Calculated properties

* orthorhombic (Pca2_1) Hf<sub>0.5</sub>Zr<sub>0.5</sub>O<sub>2</sub>(111) ferroelectric capacitor with Ru(0001) electrodes at zero bias, 6 cation planes thick, ordered alloy, hcp Ru strained to fit the film, abrupt single-domain model, polarization counted from cubic fluorite, with 1/2 F added for each outermost cation at its top interface: PBEsol on r²SCAN+rVV10 geometries (remark: not checked against measurements; such voltages were far off in lab checks, mostly with the wrong sign) built-in potential at zero displacement field (top minus bottom electron barrier) -0.02 V
* AlHBr2 adsorbed on Mo(110): RPBE//rev-vdW-DF2 (remark: the same calculation in rev-vdW-DF2 missed its lab check on binding energies; some starts fell apart, so it may be short-lived) ΔG<sub>ads</sub> (harmonic approximation, 200 °C, 10 Pa) -0.65 eV, ΔG<sub>ads</sub> (harmonic approximation, 300 °C, 10 Pa) -0.39 eV, ΔG<sub>ads</sub> (harmonic approximation, 400 °C, 10 Pa) -0.14 eV
* HF adsorption complex on clean Ag(111), adsorbed as the whole molecule, 0.87 per square nanometre: r²SCAN+rVV10 deformation energy of the surface 0.00 eV, adsorbate distortion energy 0.01 eV, interaction energy (E<sub>int</sub>) of the distorted fragments, adsorbate and surface -0.22 eV, non-local dispersion part of the adsorption energy -0.08 eV, change in zero-point energy upon adsorption 0.01 eV, harmonic wavenumber of the highest-frequency adsorbate mode 3775 cm^-1
* wurtzite AlN with B on 8.33% of the cation sites and La on 8.33% of the cation sites, stress-free, one quasi-random Al40B4La4N48 cell: PBEsol (remark: the same calculation in HSE06 missed its lab check) calculated band gap E<sub>g</sub> (counting any defect levels) 2.36 eV
* elementary step (CH<sub>3</sub>)<sub>3</sub>CNH<sub>2</sub>* → (CH<sub>3</sub>)<sub>3</sub>CNH* + H* on β-Mo<sub>2</sub>N(001) (Mo/N termination): harmonic transition-state theory on RPBE//rev-vdW-DF2 log₁₀ of the forward rate constant k<sub>f</sub> (s⁻¹) at 200 °C 1.6, log₁₀ of the forward rate constant k<sub>f</sub> (s⁻¹) at 300 °C 3.5, log₁₀ of the forward rate constant k<sub>f</sub> (s⁻¹) at 400 °C 4.9, log10 of the reverse rate constant in s⁻¹ at 300 °C, per site at unit coverages 4.1, log10 of the reactive sticking coefficient at 300 °C -10.3
* freestanding (101)-oriented ZrO<sub>2</sub> thin film 4 cation layers thick, cut from the ferroelectric orthorhombic Pca2_1 phase, c-axis polarization, 37 Å² cell, 3 H<sub>2</sub>O added to each surface, 1 H⁺ relocated from the positively poled to the negatively poled surface: r²SCAN+rVV10 (remark: not checked against measurements; sensitive to the arrangement of H; the k-mesh can miss a band edge) ionization energy at the positive polar face 5.60 eV, ionisation potential at the negatively polarised face 5.96 eV, P+ surface electron affinity 1.08 eV, E<sub>vac</sub> − E<sub>CBM</sub> at the negative polar face 1.44 eV, calculated band gap E<sub>g</sub> (counting any surface states) 4.52 eV
* gas-phase reaction Zr(OMe)3(SMe) → Zr(OMe)3 + SMe: PBE0-D3(BJ) Zr-S bond length to the leaving ligand in the reactant 2.464 Å, total Wiberg-Mayer bond index to the leaving ligand 0.91, relaxed force constant of the bond that breaks 177 N/m, Bader fragment charge of the leaving ligand before dissociation -0.60 e, electronic dissociation energy with fragments kept at their geometries in the reactant 380 kJ mol⁻¹
* carbon (C) (space group Fd-3m), As at a substitutional site, defect charge of +1: HSE06 (remark: from a small supercell, whose images affect the defect strongly) As-C bond length (4 nearest C atoms) 1.76 Å, longitudinal force constant Φ<sub>L</sub>(As–C) for the 4 C atoms nearest to As 31.9 eV/Å²
* LaCuAl<sub>3</sub> (space group I4mm), r2SCAN-relaxed structure: r²SCAN + spin-orbit coupling + Boltzmann transport with a constant mean free path (remark: the same calculation in r2SCAN missed its lab check) ordinary low-field Hall coefficient R<sub>H</sub> for B ∥ a at 295 K (negative for electrons) 4.17 ×10⁻¹⁰ m³/C, ordinary weak-field Hall coefficient at 295 K with the field along the c axis (negative for electron-like carriers) 4.33 ×10⁻¹⁰ m³/C, directional mean of the ordinary Hall coefficient for ω<sub>cτ</sub> ≪ 1 at 295 K (R<sub>H</sub> < 0 for electrons) 4.22 ×10⁻¹⁰ m³/C
* elementary step Ti(NH<sub>2</sub>)I* + H* → Ti(NH<sub>2</sub>)* + HI* on N/Ti-terminated TiN(100): rev-vdW-DF2 (remark: this method puts whole depositions too far uphill) ΔE<sub>rxn</sub> (species adsorbed separately) 2.66 eV
* C interstitial at the coincidence-site-lattice interface between tetragonal MoSi<sub>2</sub>(110) and Ti-terminated TiN(111), Γ = 1/0.71 atoms/nm², 4:9 interface supercell, twisted by 0.1°, TiN lattice strained 0.9% and 0.6%: r²SCAN (remark: not checked against measurements; an idealized interface, with no sites tried inside the TiN; the conductor would break within itself first) free surface segregation energy, bulk MoSi<sub>2</sub> interstitial site → MoSi<sub>2</sub> fracture surface (negative when surface-bound) -4.33 eV
* an isolated pair of neutral Cs and Ta atoms, lowest electronic state found, relative to the separate atoms: scalar-relativistic PBE0 (remark: not checked against measurements) pair potential V(r) at r = 0.9 Å 491.8 eV, pair potential V(r) at r = 1 Å 316.9 eV, pair potential V(r) at r = 1.1 Å 207.9 eV
* rupture of the Si–N linkage of the Si(NH<sub>2</sub>)<sub>2</sub>-NH moiety in a ring-shaped silicon nitride model cluster, Si(NH<sub>2</sub>)<sub>2</sub>NH(SiH<sub>2</sub>NH)<sub>3</sub>, by HF in water, 3 additional explicit water molecules, 1 M etchant, associative mechanism: r²SCAN-D4/SMD//B3LYP-D4 (remark: this method missed its lab check; the change with temperature is unreliable; probably overstates the barrier, as another protonated group would leave first; ωB97M-V's Si-N barriers are far below those from measured etch rates) base-10 logarithm of the per-bond Eyring rate in s⁻¹ at 80 °C and an etchant concentration of 1 mol L⁻¹ 5.0
* one Bi atom on free-standing monolayer 1T-PtSe2 with two Se vacancies, one in each face and as close as they can be, where it lands: r²SCAN+rVV10 (remark: this method missed its lab check) absolute out-of-plane displacement from the sheet mid-plane 1.73 Å
* Cu–Br bond scission on electron attachment to gas-phase CuBr giving Cu⁻ and neutral Br: B2GP-PLYP-D3(BJ)//ωB97X-D3(BJ) (remark: not checked against measurements; includes a large, rough spin-orbit shift) minimum energy thermochemically required for the reaction at 0 K 2.15 eV
* gas-phase conversion of CuI to Cu(CH<sub>3</sub>O) via protonolysis by CH<sub>3</sub>OH with release of HI: CCSD(T)//ωB97X-D3(BJ) (remark: the same calculation in ωB97M-V missed its lab check on transition metals' reaction enthalpies) enthalpy change of the reaction at 298 K 167.8 kJ mol⁻¹
* amorphous In-Ga-Zn oxide (In:Ga:Zn = 2:1:1), O atom (bonded to 4 In; 2.78 Å from the defect) at interstitial H (charge +1; as a hydroxyl; nearest metals Zn at 2.5 Å, In at 2.5 Å, In at 2.6 Å, Ga at 2.7 Å and In at 3.1 Å): r²SCAN (remark: such values missed their lab check; a learned potential made the glass) ¹⁷O quadrupole coupling constant (C_Q) -1.97 MHz, asymmetry parameter of the nuclear quadrupole interaction 0.80
* SiClN(C(CH<sub>3</sub>)(NCH<sub>3</sub>))(CH<sub>3</sub>)_ad → Me-amd_ad + SiCl_ad at the (011) surface of IrSi (Si-terminated, axis convention b < a < c), Me-amd: N,N'-dimethylacetamidinate: r²SCAN+rVV10//rev-vdW-DF2 (remark: not checked against measurements) ΔE<sub>rxn</sub> (species adsorbed separately) 0.54 eV
* amorphous oxide with a metal composition of In:Ga:Zn = 2:1:3, Zn atom (bonded to 5 O at 1.94 to 2.25 Å), defect-free quenched configuration #2: LAK on r²SCAN geometries (remark: such values missed their lab check; a learned potential made the glass) ⁶⁷Zn quadrupole coupling constant (C_Q) -25.9 MHz
* amorphous Si<sub>40</sub>C<sub>44</sub>H<sub>60</sub> (SiC:H, [H] = 42 at.%), reaction Si-Si + NH3 → Si-NH2 + H-Si of one molecule with one Si-Si bond, at one 2.21 Å bond picked as typical, with the attacked Si bonded to 1 H, 2 C and 1 Si, and the leaving Si to 3 C and 1 Si at angles of 88°, 100° and 115° to the bond, with the molecule beside it, before it reacts: r²SCAN+rVV10 (remark: the glass is a bond-switching model) q<sub>Bader</sub>(attacked Si) 1.67 e, net atomic charge of the leaving Si from Bader analysis 2.29 e, Bader effective charge of the N atom originating from the molecule -1.17 e, net Bader charge on the transferring H 0.39 e
* amorphous HfO<sub>2</sub> with 6.7 OH groups/nm², C atom (bonded to 2 H, C and S) of intact adsorbed EtSH, coverage = 0.84/nm2: PBEsol ΔSCF on r²SCAN+rVV10 geometries (remark: not checked against measurements; one small patch, and a learned potential made the glass) core-level C 1s binding-energy shift (relative to C bonded to 2 H, C and S in gaseous EtSH) -1.25 eV
* the reaction CHCHCH* → CHCHC* + H* on Hf/N-terminated HfN(100): harmonic transition-state theory on r²SCAN+rVV10//rev-vdW-DF2 (remark: the same calculation in rev-vdW-DF2 missed its lab check on barriers; the program warned about an electronic state; a much lower path may exist) log₁₀ of the forward rate constant k<sub>f</sub> (s⁻¹) at 200 °C -3.9, log₁₀ of the forward rate constant k<sub>f</sub> (s⁻¹) at 300 °C -1.0, log₁₀ of the forward rate constant k<sub>f</sub> (s⁻¹) at 400 °C 1.1, log10 of the reverse rate constant in s⁻¹ at 300 °C, per site at unit coverages 3.4
* gaseous AlH3(thf), name: trihydrido(tetrahydrofuran)aluminium: PBE0-D3(BJ)//ωB97X-D3(BJ) (remark: not checked against measurements; the ion is at best metastable; a dipole-bound anion wouldn't show in this basis) adiabatic electron affinity (anion is a weakly bound complex of fragments) -0.28 eV
* the gas-phase reaction AlMe2(NHtBu) → AlMe2(NH2) + Me2C=CH2: PBE0-D3(BJ) (remark: not checked against measurements) one-step enthalpy of the transition state relative to the reactants at 298 K 288.7 kJ mol⁻¹, molar entropy of activation for one step at 298 K and 1 bar 4 J/(mol K)
* Si-terminated hexagonal MoSi<sub>2</sub>(10-11) with adsorbed Mo(PF<sub>3</sub>)<sub>2</sub>: r²SCAN+rVV10//rev-vdW-DF2 (remark: the same calculation in rev-vdW-DF2 missed its lab check) ΔE<sub>f</sub> [Mo(s), HF(g), PH<sub>3</sub>(g), H<sub>2</sub>(g) reference] -5.13 eV
* amorphous oxide with a metal composition of In:Ga:Zn = 3:1:1, In atom (with a share of the trapped electrons; neighbours O at 2.19, 2.20, 2.23 and 2.24 Å; nearest metal In at 2.99 Å; 1.92 Å from the defect) at an O vacancy holding one H (charge -1; as H on metal; the missing O was bonded to 3 In; nearest metals In at 1.8 Å, In at 1.9 Å, In at 2.1 Å, Ga at 3.5 Å and In at 3.7 Å): r²SCAN ΔSCF (remark: not checked against measurements; a learned potential made the glass; it may ionize in a larger cell; metals trap two of the electrons, and in HSE06 such forms are almost never as stable as charge +1; without the cell's charged background, about 0.2 eV higher per unit of positive charge) ΔBE(In 3d) relative to the In mean in the defect-free film -0.48 eV
* interstitial Cu in OSG (SiCOH) (a quarter of bridging linkages CH<sub>2</sub>), charge state 0, averaged over the lowest-energy site in each cell: r²SCAN (remark: not checked against measurements; the glass is a bond-switching model) solution energy with bulk copper as the reference state 3.20 eV, solution energy relative to a free Cu atom -0.69 eV
* the aqueous cleavage of the Si-O bond of Si(OSiH3)F2-OSiH3 (a cluster model of SiO2) by H2SO4, 3 further explicit waters, etchant at 1 mol/L, its parts already together, associative path: PBE0-D3(BJ)/SMD//B3LYP-D4 (remark: this method missed its lab check; in ωB97M-V/SMD it lies below a neighboring minimum, so is no barrier from that side) G(TS2) − G(separated reactants) for H transfer at 25 °C 68.9 kJ mol⁻¹, ΔG(TS3, Si–O cleavage + H transfer) vs. separated reactants at 25 °C 69.9 kJ mol⁻¹
* gaseous InCl(NMe2)2⁻, doublet, anion of: chlorobis(dimethylamido)indium: ωB97X-D3(BJ) minimum Hirshfeld spin population on a single dimethylamido ligand 0.11, max Hirshfeld ρ<sub>spin</sub> (one NMe2 ligand) 0.14
* amorphous Si3N4, one Ar atom, at one cell's lowest site, centred 2.28 Å from the nearest atom of the undisturbed glass, closest contact Ar to N 2.54 Å: r²SCAN+rVV10 (remark: not checked against measurements; a learned potential made the glass) incorporation energy relative to the isolated gas species (negative if bound) 2.37 eV, solution-energy zero-point correction ΔE<sub>ZPE</sub> 0.04 eV
* aqueous conversion of [TeO(OH)2(H2O)] (seesaw, singlet) to [Te(OH)4] (seesaw, singlet), balanced with H2O(l): ωB97M-V/SMD//B3LYP-D4 with no outer waters (remark: not checked against measurements) ΔG⦵ at 25 °C 0.7 kJ mol⁻¹
* gas-phase dissociation ZnEt2 → ZnEt + C2H5: CCSD(T)//ωB97X-D3(BJ) (remark: not checked against measurements) bond dissociation energy (BDE) at 0 K 2.92 eV